amorphous Al2O3 surface with an OH density of 7.2 nm⁻², bis(acetylacetonato)dioxomolybdenum adsorbed on a full inhibitor layer of bis(dimethylamino)dimethylsilane (bound by SiMe2(NMe2)2 + H* → SiC4H12N* + C2H7N; 1.8 per nm²), surface cell area 1.11 nm², p = 10 Pa by transition-state theory on HSE06-D3(BJ)//r2SCAN+rVV10 (remark: not checked against measurements; crowded by its periodic images; one patch of a glass that a learned potential made; the slab has a lower form; with estimated vibrations) -> log10(equilibrium coverage) of the molecularly adsorbed species at 250 °C, as a fraction of sites and with reactions neglected -7.0
amorphous HfO2 with 6.7 F per nm², tetrakis(ethylmethylamido)hafnium adsorbed, 1.19 nm² cell, gas at 10 Pa by transition-state theory on rev-vdW-DF2//r2SCAN+rVV10 (remark: not checked against measurements; crowded by its periodic images; one patch of a glass that a learned potential made; the slab has a lower form) -> log10(equilibrium coverage) of the molecularly adsorbed species at 250 °C, as a fraction of sites and with reactions neglected -0.2
wurtzite CoO(0001) with 5.7 bridging OH per nm² (a model of cobalt's native oxide), carrying the product of O-H* + RuCpEt(CO)2 → O-RuEt(CO)2* + CpH, H2 adsorbed, surface cell area 1.40 nm², p = 10 Pa by transition-state theory on optB88-vdW//r2SCAN+rVV10 (remark: not checked against measurements; this method nearly closes the oxide's gap) -> log10(equilibrium coverage) of the molecularly adsorbed species at 250 °C, as a fraction of sites and with reactions neglected -7.9
W (110), bare, H2 adsorbed on a full inhibitor layer of diethyl sulfide (bound by Et2S → C2H5S* + C2H5*; 2.7 per nm²), surface cell area 1.48 nm², p = 10 Pa by transition-state theory on optB88-vdW//r2SCAN+rVV10 (remark: r2SCAN+rVV10 missed its lab check on layers' densities and losses; the reference surface relaxed to a lower form) -> log10(equilibrium coverage) of the molecularly adsorbed species at 250 °C, as a fraction of sites and with reactions neglected -5.8
Si(110) surface with each topmost Si atom capped by one hydrogen atom, bis(cyclopentadienyl)ruthenium adsorbed, surface cell area 1.25 nm², p = 10 Pa by transition-state theory on ωB97M-V//r2SCAN+rVV10 (remark: not checked against measurements) -> log10(equilibrium coverage) of the molecularly adsorbed species at 250 °C, as a fraction of sites and with reactions neglected -8.0
Cu (111), bare, (tert-butylimido)tris(dimethylamido)tantalum adsorbed on a full inhibitor layer of butanethiol (bound by BuSH → C4H9S* + ½ H2; 6.1 per nm²), surface cell area 1.48 nm², p = 10 Pa by transition-state theory on rev-vdW-DF2//r2SCAN+rVV10 (remark: not checked against measurements; with estimated vibrations) -> log10(equilibrium coverage) of the molecularly adsorbed species at 250 °C, as a fraction of sites and with reactions neglected -11.8
amorphous SiO2 surface with an OH density of 4.1 nm⁻², tris(cyclopentadienyl)lanthanum adsorbed on a full inhibitor layer of (dimethylamino)trimethylsilane (bound by SiMe3(NMe2) + H* → SiC3H9* + C2H7N; 2.8 per nm²), surface cell area 1.45 nm², p = 10 Pa by transition-state theory on ωB97M-V//r2SCAN+rVV10 (remark: not checked against measurements; one patch of a glass that a learned potential made; the slab has a lower form; with estimated vibrations) -> log10(equilibrium coverage) of the molecularly adsorbed species at 250 °C, as a fraction of sites and with reactions neglected -5.0
clean TiN(100) surface, Mo(CO)6 adsorbed on a full inhibitor layer of ethanol (bound by EtOH → C2H5O* + ½ H2; 6.7 per nm²), surface cell area 1.78 nm², p = 10 Pa by transition-state theory on rev-vdW-DF2//r2SCAN+rVV10 (remark: not checked against measurements; its electronic state is in doubt; with estimated vibrations) -> log10(equilibrium coverage) of the molecularly adsorbed species at 250 °C, as a fraction of sites and with reactions neglected -10.7
Mo (110), bare, tris(tert-butoxy)(hydroxy)silane adsorbed on a full inhibitor layer of butanethiol (bound by BuSH → C4H9S* + ½ H2; 5.9 per nm²), surface cell area 1.54 nm², p = 10 Pa by transition-state theory on r2SCAN+rVV10 (remark: not checked against measurements; with estimated vibrations) -> log10(equilibrium coverage) of the molecularly adsorbed species at 250 °C, as a fraction of sites and with reactions neglected -10.4
bare Co(0001), tetrakis(ethylmethylamido)hafnium adsorbed, 1.47 nm² cell, gas at 10 Pa by transition-state theory on r2SCAN+rVV10 -> log10(equilibrium coverage) of the molecularly adsorbed species at 250 °C, as a fraction of sites and with reactions neglected 0.0
Ru (0001), bare, tetrakis(dimethylamido)hafnium adsorbed on a full inhibitor layer of octylphosphonic acid (bound by OctPO3H2 → PC8H18O3* + ½ H2; 5.7 per nm²), surface cell area 1.57 nm², p = 10 Pa by transition-state theory on rev-vdW-DF2//r2SCAN+rVV10 (remark: not checked against measurements; with estimated vibrations) -> log10(equilibrium coverage) of the molecularly adsorbed species at 250 °C, as a fraction of sites and with reactions neglected -11.1
amorphous MoO3 with 4.1 OH/nm² (model of the native oxide on Mo), tricarbonyl(trimethylenemethane)ruthenium adsorbed on a full inhibitor layer of aniline (bound by aniline + OH* → C6H6N* + H2O; 2.7 per nm²), less one molecule per cell,, surface cell area 1.46 nm², p = 10 Pa by transition-state theory on rev-vdW-DF2//r2SCAN+rVV10 (remark: not checked against measurements; one patch of a glass that a learned potential made; with estimated vibrations) -> log10(equilibrium coverage) of the molecularly adsorbed species at 250 °C, as a fraction of sites and with reactions neglected -6.2
Si0.5Ge0.5(100) terminated with OH on the Si atom and H on the Ge atom of every dimer, on alternate sides of the row, MoOCl4 adsorbed, surface cell area 1.22 nm², p = 10 Pa by transition-state theory on HSE06-D3(BJ)//r2SCAN+rVV10 (remark: not checked against measurements; an electron probably moves on adsorption; one random arrangement of the alloy) -> log10(equilibrium coverage) of the molecularly adsorbed species at 250 °C, as a fraction of sites and with reactions neglected 0.0